Calculated properties

- WReO6 (space group P4/mmm, #123), Ta(W) center, 1 in 4: PBEsol (remark: doubtful) energy of substitution -1.34 eV
- La2CCl(11-20) (space group R-3m, #166), 5.7 Å film: PBEsol electron work function 2.50 eV
- romarchite (tin monoxide), N(O) center, 5% N: r2SCAN near-Fermi-level density of states (DOS, window half-width ≈ 0.4 eV) 0.076 states/eV per atom
- LuBiAl2O6 (space group R3, #146), Ge(Bi) center, 1 in 4: r2SCAN a 5.267 Å, unit-cell parameter c 13.02 Å, mean dopant-site bond length (CN = 6) 2.161 Å, relative change in volume per atom -0.770 %
- body-centered cubic radium(1 1 0), 7.2 Å film: r2SCAN electron work function 2.25 eV
- Bi2Sb2S3Te3, Ti(Sb) center (6-fold site) in a sheet, 1 in 4: r2SCAN theoretical max. energy gap near E_F 0.788 eV, theoretical HOMO-LUMO energy gap ΔE_HL 0.453 eV
- 4H-silicon carbide (space group P6_3mc, #186), O(i)^0 center, under -0.75% of biaxial strain in the (0001) plane, 32-atom cell, C-rich: MACE-MPA-0+D3(BJ) (machine-learned potential) E_f 2.13 eV
- HZO(1 0 0) (space group I-4m2, #119), 8.0 Å film: HSE06@PBE electron affinity 2.09 eV
- Tl3AsSeS2 (space group Cm, #8): PBEsol V/N 26.5 Å³/atom
- In5GaAsN5 (space group Cm, #8): PBE mean nearest-neighbour (NN) distance of arsenic for a coordination number of 4 2.502 Å, mean nearest-neighbour (NN) distance of nitrogen for a coordination number of 4 2.190 Å
- WMoSi4 (space group P4/mmm), (110) surface, 4.5 Å film: LDA mean nearest-neighbour distance 2.503 Å, slab thickness between the outermost nuclei 2.592 Å, minimum nearest-neighbour distance 2.486 Å
- η2-AlCu(1 0 0), 6.0 Å film: PBE mean nearest-neighbour distance 2.437 Å, slab thickness between the outermost nuclei 4.684 Å, minimum nearest-neighbour distance 2.401 Å
- beta-silicon nitride (space group P6_3/m, #176), Ge(N) center (site 1 of 2), 1 in 16: PBEsol a 7.869 Å, unit-cell parameter c 2.904 Å, mean dopant-site bond length (CN = 3) 2.172 Å, relative change in volume per atom 6.180 %
- Ti2CoAl3 (space group Pmm2, #25), Ga(Al) center (site 5 of 6), 16.7% Ga: AM05 near-Fermi-level density of states (DOS, window half-width ≈ 0.4 eV) 0.815 states/eV per atom, DOS spin polarization near E_F -1.46 %, net magnetic moment of the simulation cell (spin only) 1.149 μ_B, maximum atom-resolved spin moment 0.779 μ_B
- zinc-blende SiGe(1 1 0), 3.9 Å film, hydrogen-capped: PBEsol slab thickness between the outermost non-H nuclei 1.912 Å, d_min (non-H atoms only) 2.376 Å
- LaNiGa2 (space group Cmmm), (100) surface, 4.3 Å film: r2SCAN electron work function 3.43 eV
- GaAl3P3As (space group Pmm2, #25), As(P)^0 center (site 1 of 3), 32-atom cell: PBE theoretical HOMO-LUMO energy gap ΔE_HL 1.445 eV
- CoNiAl2(1 0 0) (space group P2_1, #4), 4.6 Å film: optB88-vdW (remark: doubtful: it includes the strain energy of another functional's geometry) surface energy per unit area 2.05 J/m2
- zinc-blende CdSe (space group F-43m): bond-order (force field) Hill-averaged shear modulus G_H 18.51 GPa, Young's modulus (Voigt–Reuss–Hill average) 49.69 GPa, elastic constant C11 70.57 GPa, elastic constant C12 43.51 GPa, elastic constant C44 22.83 GPa, Poisson's ratio (Hill) 0.342; vs experiment: CdSe (F-43m): Young's modulus = 53 GPa (film, on GaSb (211)B substrate, nanoindentation); CdSe (P63mc): shear modulus = 15.3 GPa, Poisson's ratio = 0.37
- α-PbO2-type zinc fluoride, Cu(Zn) center, 25% Cu: PBEsol net magnetic moment of the simulation cell (spin only) 1 μ_B, maximum atom-resolved spin moment 0.719 μ_B
- rock-salt magnesium sulfide(0 0 1), 7.8 Å film: HSE06@PBE electron affinity 2.45 eV
- RbAgIn2Br8 (space group P-1, #2): r2SCAN formation energy -1.17 eV/atom
- ZrSSe (space group P3m1, #156): PBE+D3(BJ) a 3.686 Å, unit-cell parameter c 5.885 Å, mass density 4.849 g/cm³, mean nearest-neighbour distance 2.598 Å, mean interlayer distance 5.885 Å
- LaSb, (001) film, about 13 Å thick, with Sc for the outermost La: HSE06 electron work function 4.69 eV
- ScInZr2N4 (space group R3m), neutral Zr vacancy (site 2 of 2), 32-atom cell: LDA near-Fermi-level density of states (DOS, window half-width ≈ 0.4 eV) 0.131 states/eV per atom
- InTe (space group R3m), sheet, 3 layers: PBE+D3(BJ) (remark: doubtful) IP 4.80 eV
- hafnium titanate (space group P2_1, #4), V(Hf)^0 center, 24-atom cell, from the pure elements: PBEsol (remark: doubtful: the run may have ended in a false, metastable or unconverged electronic or spin state) E_f 16.03 eV
- Pt3S2Se4 (space group C2/m), (010) surface, 22.2 Å film: PBEsol surface energy per unit area 1.21 J/m2
- RhCuAl4(1 0 0) (space group I422, #97), 12.0 Å film: PBE electron work function 4.03 eV
- Ni7Ag (space group Fm-3m, #225), Co(Ni) center (next to 2 Ag and 10 Ni), 14.3% Co: PBEsol near-Fermi-level density of states (DOS, window half-width ≈ 0.4 eV) 1.468 states/eV per atom, DOS spin polarization near E_F -65.13 %, net magnetic moment of the simulation cell (spin only) 4.818 μ_B, maximum atom-resolved spin moment 1.700 μ_B
- AgCuCd (space group Imma, #74): PBEsol near-Fermi-level density of states (DOS, window half-width ≈ 0.4 eV) 0.343 states/eV per atom
- SnGe (space group F-43m, #216), V(Sn)^0 center, 32-atom cell: PBEsol average outward displacement of the defect's nearest neighbors -0.598 Å, max. displacement of host atoms 0.598 Å